First-principles data

scalar-relativistic Hartree-Fock predicts that a free pair of neutral sulfur and rubidium atoms (lowest state found, head-on (180° c.m. scattering), c.m. energies) (remark: not checked against measurements) has a minimum approach distance at an energy of 1000 eV of 0.528 Å and a minimum approach distance at an energy of 3000 eV of 0.351 Å.

BEEF-vdW on rescaled rev-vdW-DF2 geometries predicts that substitutional Sn at a lattice site 0.8 Å below the stepped Ru(10-15) surface (remark: the same calculation in rev-vdW-DF2 missed its lab check on pure metals) has a ΔE_sub for host + α-Sn(s) → Sn-substituted host + Ru(s) of -1.38 eV and an energy of segregation from the corresponding site 3.9 Å deep to this site (negative if favorable) of -1.98 eV.

r2SCAN+rVV10 gives Be-substituted m-phase ZrO2 (P21/c) with a Be cation fraction of 3.12% and a compensating O-vacancy fraction of 1.56% (coherent with the (001) plane of the polar phase at 0% biaxial strain, in its own most stable orientation, one SQS supercell (Zr31BeO63)) (remark: not checked against measurements) a shortest edge length of the pseudo-cubic unit cell of 5.077 Å, a length of the middle pseudocubic axis of 5.270 Å and a longest pseudocubic lattice parameter of 5.278 Å.

DFT-HSE06 predicts that the In_Si-Al_Si complex in diamond cubic Si in Fd-3m, No. 227 (energetically preferred configuration in each charge state) (remark: the pair may not be bound) has a V_rel (q = -2, EF = VBM) of 16.5 Å³, a defect relaxation volume in charge state -2 at EF = E_CBM of 22.2 Å³, a dΔE_f/dε for (001) in-plane biaxial strain (positive in tension), q = -2, εF = 0 at the VBM of -127 meV/%, a lowest slope of formation energy vs. tensile strain among defect orientations, uniaxial stress along [110], charge -2, Fermi level at the valence band maximum of -62 meV/% and a max. dE_f/dε over orientations (uniaxial stress ∥ [110], tensile ε > 0, q = -2, EF = E_VBM) of -57 meV/%.

HSE06 on r2SCAN geometries predicts that an In atom (bonded to 5 O at 2.05 to 2.26 Å) in amorphous mixed oxide of indium, gallium and zinc in the atomic proportions 4:1:1 (melt-quench model no. 2, without defects) (remark: such values missed their lab check, which had only other elements; a learned potential made the glass) has a ¹¹⁵In C_Q of -378 MHz.

DFT-r2SCAN gives an ordered alloy with indium at a site fraction x = 1/8 on the aluminum sublattice of AlN in P63mc, No. 186 (wurtzite-type, uncharged Al7InN8 cell in space group P3m1, [0001] tensile loading with all other stresses relaxed to zero) a tensile stress (true) at 1% extension of 3.35 GPa, a tensile stress (true) at 2.5% extension of 8.48 GPa, a tensile stress (true) at 5% extension of 16.9 GPa, a tensile stress (true) at 7.5% extension of 24.8 GPa, a tensile stress (true) at 10% extension of 31.5 GPa and a tensile stress (true) at 12.5% extension of 36.1 GPa.

r2SCAN ΔSCF predicts that Zn on B's site in BN in F-43m (charge -1, atom: N with 3 B at 1.50 Å and 1 Zn at 1.82 Å, 1.8 Å from the defect) (remark: such values missed their lab check) has a N 1s core-level shift relative to the perfect crystal of -1.72 eV, a N 1s initial-state CLS vs. defect-free bulk of -1.79 eV and a screening contribution to the N 1s binding-energy shift with respect to the pristine crystal of 0.07 eV.

ωB97M-V//ωB97X-D3(BJ) gives the unimolecular decomposition HfFCl3⁻ → Cl + HfFCl2⁻ in vacuum (remark: not checked against measurements) a dissociation energy at 0 K of 4.93 eV.

transition-state theory on ωB97M-V//PBE0-D3(BJ) gives the gas-phase reaction TeH(OSiMe3) → Te + SiMe3(OH) (remark: not checked against measurements; the products need a change of spin) a lg(k∞/s⁻¹) at T = 200 °C of -6.2, a lg(k∞/s⁻¹) at T = 300 °C of -2.8 and a lg(k∞/s⁻¹) at T = 400 °C of -0.4.

rev-vdW-DF2 gives an ordered monolayer of the silanetriol C11H26O4Si (O-H* + R-Si(OH)3 → O-Si(OH)2R* + H2O, R = 11-hydroxyundecyl) on hydroxyl-covered (0001) plane of α-phase Al2O3 with 15.3 × 10¹⁴ bridging OH groups per cm² (Γ = 3.41 molecules nm⁻², 2/cell) (remark: this kind of calculation missed its lab check; the silanes aren't cross-linked) a ML thickness (top atom of uncoated substrate to top atom of film, leaving out H) of 12.4 Å.

rev-vdW-DF2 predicts that HI* on mixed Ru/Si-terminated RuSi(110) (CsCl structure) (remark: this method missed its lab check) has a binding energy to the surface (negative if bound) of -0.56 eV.

r2SCAN+rVV10 predicts that Pca2₁ ZrO2 with 3.12% Ce on the cation sites (at zero stress, one Zr31CeO64 SQS realization, spatially uniform switching, roles of polar and spacer layers exchanged) (remark: this method missed its lab check; real films switch at far lower fields) has an intrinsic coercive field for forward switching, from the steepest slope of the energy path of 9.8 MV/cm and an intrinsic switching field from the maximum slope of the energy path, backward of 9.9 MV/cm.

PBE0-D3(BJ) gives gaseous CCl2 a C-Cl bond length (central atom to ligand) of 1.708 Å, an IAO atomic charge at the C centre of -0.21 e and a q_Bader(C), central atom of 0.30 e.

r2SCAN with half a core hole gives an O atom (neighbours Ga at 1.85 Å (which has 4 O), Zn at 1.87 Å (3 O), Ga at 2.13 Å (5 O), In at 2.28 Å (6 O)) in reduced-density amorphous InGaZnO4 (ρ = 5.53 g cm⁻³) (pristine structure from quench run 3, 1 eV line broadening, absolute energy scale set by the measured peak of ZnO) (remark: not checked against measurements; a learned potential made the glass) an O K-edge XAS peak cross-section (1st of 2 peaks) of 1.08 Mb and a σ_abs at O K-edge peak 2 of 2 of 1.14 Mb.

PBEsol on r2SCAN geometries predicts that amorphous Al2O3 with one added Ge atom (q = +4, EF = Eg/2 above the VBM, average of the lowest-energy sites of all cells) (remark: not checked against measurements; a learned potential made the glass; this method may prefer other sites) has an insertion energy relative to bulk Ge of 3.43 eV and a solution energy relative to a free Ge atom of -0.72 eV.

ωB97M-V/SMD//B3LYP-D4 gives HCl-induced splitting of TaO(OH)2-OTaO(OH)2 (Ta2O5 model cluster) at its Ta–O bond under aqueous conditions (extra explicit H2O: 3, etchant: 1 mol/L, preassociated, pathway: metal binds incoming ligand first) (remark: this method missed its lab check; no saddle was found, so a constrained structure stands in for it; includes the metal's uptake of water; the metal may hold too few waters; forms with a further bridge, which can be much lower, were left out) an electronic energy change from the isolated reactants to transition state 2 (Ta-O bond dissociation) of -115.5 kJ mol⁻¹.